Simulation summary

Crystal; Space group; Case; Method; Remark; Result
SrCu2O3; No. 59; uniaxial [001] strain of -1%; MS1; -; density of states within about 0.4 eV of the Fermi energy 0.294 states/eV per atom
VCoGe2; No. 129; ε_biax = +1% in the (001) plane; MS1; -; calculated Eg 0.00 eV
La2TiGeO7; No. 36; -; DFT-r2SCAN; -; effective mass of electrons 2.96 m_e
YScCO; No. 186; -; DFT-PBEsol; -; heat of formation -1.87 eV atom⁻¹
Ag2TeCl6; No. 146; R3 ordered phase, 33% dissimilar pairs; HSE06+D3(BJ); doubtful: it includes the strain energy of another functional's geometry; total energy minus that of the R-3 configuration in which 67% of pairs are unlike 47.07 meV atom⁻¹
Y4Co4InGa; No. 5; ferromagnetic order; DFT-PBEsol; -; heat of formation -0.38 eV atom⁻¹
InAlPAs; No. 156; -; QSGW; -; calculated minimum vertical band gap 1.929 eV
K2HfHF5; No. 38; -; MS1; -; median optical transition energy 11.84 eV
La2Se2HF; No. 187; -; PET-MAD-S 1.6+D3(BJ) (machine-learned potential); -; "elastic stiffness c44 42.78 GPa; isotropic Poisson ratio (VRH) 0.262; polycrystalline longitudinal sound velocity 4.649 km s⁻¹; transverse sound velocity vt of the polycrystalline aggregate 2.639 km s⁻¹; ΘD (elastic) 320.5 K"
La2PdZnAs2O2; No. 115; -; DFT-PBEsol; -; density of states within about 0.2 eV of the Fermi energy 0.440 states/eV per atom
Co2N (dicobalt nitride); No. 60; -; MACE-MPA-0 (machine-learned potential); -; energy difference ΔE with respect to the Pnnm phase 14.81 meV atom⁻¹
ZnZrF6 (zinc fluorozirconate); No. 148; -; DFT-PBEsol; -; "calculated density 3.489 g cm⁻³; mean nearest-neighbour (NN) spacing 2.003 Å; length of lattice vector a 5.660 Å; unit-cell parameter c 13.93 Å; avg. NN distance at the Zn site (6 neighbors) 2.019 Å"
Cr3RuAl4; No. 123; -; DFT-PBEsol; -; heat of formation -0.14 eV atom⁻¹
Nb3Al (triniobium aluminide); No. 123; -; DFT-PBEsol; doubtful; average electron speed at the Fermi level 3.559 10⁵ m/s
Ba3Ga4Pb2; C2/m; -; DFT-PBEsol; -; heat of formation -0.49 eV atom⁻¹
Co2Cu3In5; P3m1; at 12 GPa; DFT-PBEsol; doubtful: the run may have ended in a false, metastable or unconverged electronic or spin state; "density of states within about 0.2 eV of the Fermi energy 0.578 states/eV per atom; spin polarization ratio near the Fermi energy -13.18 %; maximum spin magnetic moment on a single atom 0.877 μ_B"
hexagonal strontium nickelate; -; at p = 9 GPa; DFT-HSE06; -; "calculated minimum vertical band gap 3.192 eV; median optical transition energy 5.587 eV"
NbAg4; No. 166; -; DFT-r2SCAN; -; calculated Eg 0.00 eV
Mn7CuO8; No. 123; -; DFT-HSE06; not the ground state; magnetic moment 2.20 μB/atom
Mg2HgCdSe4; P3m1; -; MACE-MPA-0 (machine-learned potential); -; frequency of the lowest Γ-point optical mode (negative values denote imaginary frequencies) 26.31 cm⁻¹
Zr2N2Te; No. 164; uniaxial [11-20] strain of +1.5%; DFT-r2SCAN; -; average volume per atom 16.9 Å^3/atom
MgNa2SnS4; No. 111; -; DFT-HSE06; -; heat of formation -1.04 eV atom⁻¹
BaAlBr6; Fm-3m; -; DFT-PBEsol; -; density of states within about 0.2 eV of the Fermi energy 1.291 states/eV per atom
Al2SeSCl2; No. 6; under uniaxial strain of +2.4% in the [010] direction, other dimensions fixed; G0W0+BSE; -; median optical transition energy 8.658 eV
CuTiNS; No. 166; -; DFT-r2SCAN; -; density of states within about 0.2 eV of the Fermi energy 0.141 states/eV per atom
Ta3Ir2PdGaAlIn; No. 6; uniaxial [001] strain of -0.75%; DFT-PBEsol; -; "density of states within about 0.2 eV of the Fermi energy 0.457 states/eV per atom; strain energy Es 0.726 meV atom⁻¹; longitudinal stress in uniaxial tension (+) or compression (−) -1.749 GPa"
CoCu; No. 156; at p = 2 GPa; DFT-PBEsol; -; "density of states within about 0.2 eV of the Fermi energy 0.639 states/eV per atom; average electron speed at the Fermi level 4.093 10⁵ m/s; spin polarization ratio near the Fermi energy -48.65 %; maximum spin magnetic moment on a single atom 1.546 μ_B"
Mg2PdH4; No. 139; -; DFT-HSE06; -; density of states within about 0.2 eV of the Fermi energy 0.073 states/eV per atom
RbKLu2P2O; No. 107; -; DFT-HSE06; -; calculated Eg 0.92 eV
Mg7CuO8; No. 123; -; DFT-r2SCAN; -; average volume per atom 9.3 Å^3/atom
Ge3Sn2SeTe4; No. 44; ε_biax = +3% in the (001) plane; DFT (LDA); -; "strain energy Es 16.37 meV atom⁻¹; average of the two in-plane principal stresses (tension taken as positive) 3.095 GPa"
MgHf3N4; No. 139; -; RPA@r²SCAN; -; heat of formation -1.71 eV atom⁻¹